First-principles data

## Hf2 O10 Ti1 Zr2 [#166]
PBEsol0 results
calculated energy band gap: 4.3 eV

## Ba1 O6 Sr1 Ti2 [#38], ε = +3% along [010], all other strain components zero
DFT-PBE results
calculated energy band gap: 1.8 eV
lab value: Ba0.5Sr0.5TiO3 (alloy, Pm-3m): optical gap = 3.05 eV (film, spin-coated at 5500 rpm on Si, annealed at 850 C, Tauc plot from reflectance)

## As1 Ga4 P2 Sb1 [#25], (100) biaxial strain, ε = -2%
r2SCAN0 results
calculated energy band gap: 2.1 eV

## S1 Se1 Ti1 [#187], P-6m2 chemical order, 0% hetero-pairs
DFT-PBEsol results
calculated energy band gap: 0.0 eV

## Al1 Ga5 N6 [#146], uniaxial [0001] strain of -1.6%
HSE06@PBE results
calculated energy band gap: 3.4 eV

## NbSbO5 [Cc], -2.4% biaxial strain in the (001) plane, other dimensions held
DFT-PBE results
calculated energy band gap: 2.5 eV

## B1 Ga1 P2 [#156], (0001) biaxial strain, ε = +0.5%
DFT-PBEsol results
calculated energy band gap: 0.3 eV

## Ge9Si [R3m], +2% uniaxial strain along [11-20], other dimensions held
DFT (LDA) results
calculated energy band gap: 0.0 eV

## Ga1 In7 Se7 W1 [#156]
DFT-HSE06 results
calculated energy band gap: 0.0 eV

## F6 Hf1 K2 [#15], (001) biaxial strain, ε = -1%
HSE06@PBE results
calculated energy band gap: 9.1 eV

## zinc-blende CdS
DFT (LDA) results
calculated energy band gap: 0.9 eV
lab value: band gap = 2.42 eV (sphalerite, 298 K)

## fluorite TiO2
DFT (LDA) results
calculated energy band gap: 1.0 eV
lab value: TiO2 (anatase, I41/amd): band gap = 3.2 eV